First-principles data

SrCaPt₃Zn (R3m, #160), at 10 GPa / rMS-RPBEl / mean density of states in a window of roughly ±0.2 eV centred on EF: 0.261 states/eV per atom
Ga₅N₄As (I-4m2, #119), on the lattice of Al5N4As / DFT (PBEsol) / mean density of states in a window of roughly ±0.2 eV centred on EF: 0.100 states/eV per atom
HfSn3S6Te2 (P3m1) / r²SCAN+D3(BJ) / lowest q = 0 optical phonon frequency ν_opt (minus sign if imaginary): 15.00 cm⁻¹
Ca₂HgF₆ (Immm, #71) / r²SCAN+D3(BJ)-ATM / orientationally averaged electronic relative permittivity εr,∞: 2.524 / zero-frequency electronic refractive index (directional average): 1.589
ordered Ir₂Ge₀.₅Si₀.₅ (P4/mmm, #123) / DFT-LDA / atomic volume: 15.0 Å³/atom
Sn3SeS5 (R3) / GW (G₀W₀@r²SCAN) / calculated band gap: 2.32 eV
YScS₃ (C2/m, #12) / rVV10 / calculated band gap: 1.68 eV
HfNiBi (F-43m, #216), +1.5% biaxial strain in the (110) plane / SevenNet-0 (machine-learned potential) / lowest q = 0 optical phonon frequency ν_opt (minus sign if imaginary): 113.7 cm⁻¹
kesterite Ag₂ZnSiS₄ / r²SCANh / atomic volume: 20.8 Å³/atom
PtLi2In (P4/mmm) / MACE-MPA-0 (machine-learned potential) / lowest q = 0 optical phonon frequency ν_opt (minus sign if imaginary): 81.40 cm⁻¹
MgHfRuPt (F-43m, #216) / DFT (PBEsol) / atomic volume: 15.9 Å³/atom
Hf₂TiN₂ (R-3m, #166), +3.38% shear strain between [0001] and [1-100] / BEEF-vdW (remark: doubtful: the average over energy may be far from the value at the Fermi level itself, and can even change the other way) / mean density of states in a window of roughly ±0.2 eV centred on EF: 0.489 states/eV per atom
LaZn₃ (Pmmn, #59) / r2SCAN meta-GGA / mean density of states in a window of roughly ±0.2 eV centred on EF: 0.664 states/eV per atom
KNaTeBr6 (P312), +1% uniaxial strain along [11-20] / DFT (PBEsol) / orientationally averaged electronic relative permittivity εr,∞: 3.537 / zero-frequency electronic refractive index (directional average): 1.881
Y₆AsPS₄ (C2/m, #12) / optB86b-vdW (remark: doubtful: it includes the strain energy of another functional's geometry) / ΔHf: -2.07 eV/atom
Ga₃B₂P₅ (Imm2, #44) / SevenNet-0 (machine-learned potential) / bulk modulus: 84 GPa
GeBi₄Te₇ (P-3m1, #164), +3% shear strain between [1-100] and [0001] / rVV10 (remark: without LO-TO splitting) / top zone-centre optical mode: 139 cm⁻¹
KLi₂F₃ (Immm, #71) / DFT (PBEsol) / calculated band gap: 7.18 eV
ordered Zr₁.₅Ti₀.₅NbN₃ (C2/m, #12) / r2SCAN meta-GGA / mean separation ⟨d⟩ between niobium and its 6 closest neighbors: 2.277 Å / mean separation ⟨d⟩ between titanium and its 6 closest neighbors: 2.175 Å
AlGaS₃ (Cc, #9) / r²SCAN+D3(BJ)-ATM (remark: doubtful: it includes the strain energy of another functional's geometry) / ΔHf: -1.09 eV/atom
SiP (R3m, #160), +3% uniaxial strain along [1-100] / rev-vdW-DF2 / unit-cell edge length a: 3.605 Å / c: 22.48 Å / theoretical density: 2.368 g/cm^3 / mean distance to the closest neighbouring atom: 2.287 Å / shortest Si–X distance (X in the first shell): 2.286 Å / longest Si–neighbour distance in the first coordination sphere: 2.371 Å; vs measured: unstrained SiP (Cmc21): density 2.4 g/cm³ (powder)
TaAlRu₄ (F-43m, #216) / HSE06 hybrid DFT / ΔHf: -0.03 eV/atom
Sc₄HfRu (P4/mmm, #123) / PET-MAD-S 1.6 (machine-learned potential) / arithmetic mean of the Voigt and Reuss shear moduli: 36.32 GPa / VRH Young's modulus: 91.48 GPa / single-crystal elastic constant C11: 151.7 GPa / single-crystal elastic constant C12: 11.48 GPa / single-crystal elastic constant C13: 42.28 GPa / single-crystal elastic constant C33: 83.49 GPa
SrRuGa₃ (I4mm, #107) / r2SCAN meta-GGA / ρ(300 K): 38.9 μΩ-cm
ordered Hg₀.₅Zn₀.₅Se₀.₂₅Te₀.₇₅ (P-4m2, #115) / HSE06 hybrid DFT / calculated band gap: 0.64 eV
K₂InTlI₆ (R3, #146) / PET-OMat-S (machine-learned potential) / ΔHf: -1.04 eV/atom
ordered Cs₀.₅K₀.₅RbTe (P-3m1, #164) / r²SCAN-L / hole effective mass mh* harmonically averaged over directions: 0.609 m₀
Ti₂S (P6₃/mmc, #194) / HSEsol / mean density of states in a window of roughly ±0.2 eV centred on EF: 0.415 states/eV per atom
Ag₃Te₂ (P4mm, #99) / DFT (PBEsol) / ΔHf: -0.01 eV/atom
NbCoNiAl (F-43m), at 3 GPa / r2SCAN meta-GGA / total magnetic moment per atom: 0.41 Bohr magnetons per atom
ordered Mg₀.₅Zn₀.₅Pd (P4/mmm, #123) / HSE06 hybrid DFT / atomic volume: 15.0 Å³/atom
ordered Ge₀.₅Si₀.₅O₂ (I4₁md, #109) / GW (G₀W₀@r²SCAN) / calculated lowest direct band-gap energy E_dir: 6.089 eV